Simulation summary

rev-vdW-DF2 run on single Mg adatom on clean GaAs(110), unreacted adsorbed state (remark: the same calculation in r2SCAN+rVV10 missed its lab check) finished: single-atom adsorption strength relative to the gas-phase atom (higher = more strongly bound) = 1.29 eV